{"formula": "orthorhombic BaMgS2 (barium magnesium sulfide)", "sg": "Pnma, orthorhombic", "case": "(001) slab, film thickness 6.9 Å", "xc": "r²SCAN+rVV10", "calculated E_gap [eV]": 2.49}
{"formula": "rhombohedral intermetallic Mn2FeCo", "sg": "R3m, rhombohedral", "case": "(11-20) slab, film thickness 3.6 Å", "xc": "r²SCAN", "calculated E_gap [eV]": 0.00}
{"formula": "hexagonal intermetallic IrCo5", "sg": "P-62m, hexagonal", "case": "(10-10) slab, film thickness 7.5 Å", "xc": "HSE", "calculated E_gap [eV]": 0.00}
{"formula": "rhombohedral B2PSb", "sg": "R3m, rhombohedral", "case": "(11-20) slab, film thickness 3.5 Å", "xc": "HSE", "calculated E_gap [eV]": 1.91}
{"formula": "orthorhombic antimony oxysulfide (Sb2OS2)", "sg": "Cmc21, orthorhombic", "case": "(100) slab, film thickness 5.8 Å", "xc": "HISS+SOC", "remark": "doubtful: the cells may differ in a second way, such as a distortion that only some of them made, so their differences needn't come from the stated change", "calculated E_gap [eV]": 1.80}
{"formula": "OsAl", "sg": "Pm-3m", "case": "(110) surface, 12.7 Å film", "xc": "r²SCAN+rVV10", "calculated E_gap [eV]": 0.00, "lab value": "bulk OsAl (Pm-3m): band gap 0 eV (a metal, no gap)"}
{"formula": "trigonal Na2ThP2 (sodium thorium phosphide)", "sg": "P-3m1, trigonal", "case": "(10-11) slab, film thickness 10.1 Å", "xc": "HSEsol", "calculated E_gap [eV]": 1.82}
{"formula": "rhombohedral ZrOHBr", "sg": "R3m, rhombohedral", "xc": "r²SCAN+D3(BJ)", "calculated E_gap [eV]": 3.80}
{"formula": "LuScNi2Ga4", "sg": "Amm2", "xc": "HSE", "calculated E_gap [eV]": 0.00}
{"formula": "monoclinic InSiS3", "sg": "C2/m, monoclinic", "case": "two-dimensional (2D) nanosheet, 2L", "xc": "LDA", "calculated E_gap [eV]": 1.37}
{"formula": "Ca2VO4 (calcium vanadium oxide)", "case": "(010)-oriented film, approximately 14 Å thick, indexed in the ordered unit cell, with Mg on the outermost Ca sites", "xc": "HSE", "calculated E_gap [eV]": 3.17}
{"formula": "tetragonal intermetallic AuAl", "sg": "P4/nmm, tetragonal", "case": "(001) slab, film thickness 10.5 Å", "xc": "HSE", "calculated E_gap [eV]": 0.00, "lab value": "bulk AuAl (monoclinic B31, P21/m): band gap 0 eV (metallic, no gap)"}
{"formula": "trigonal SrMg5P4 (strontium magnesium phosphide)", "sg": "P-3m1, trigonal", "case": "(11-20) slab, film thickness 6.3 Å", "xc": "HSE", "calculated E_gap [eV]": 1.59}
{"formula": "CsHg2GaTe4", "sg": "I222", "case": "(001) surface, 9.4 Å film", "xc": "HSEsol", "calculated E_gap [eV]": 2.38}
{"formula": "rhombohedral LuLaO2 (lutetium lanthanum oxide)", "sg": "R-3m, rhombohedral", "case": "(11-20) slab, film thickness 5.1 Å", "xc": "HSE", "calculated E_gap [eV]": 0.00}
{"formula": "CaAg2S2", "sg": "P-3m1", "case": "(11-20) surface, 8.3 Å film", "xc": "TM", "calculated E_gap [eV]": 1.03}